DFT results

formula, theory, lowest optical phonon at the zone centre (negative if imaginary) [cm⁻¹]
Heusler LiIrGa2, DFT-PBE, 137.9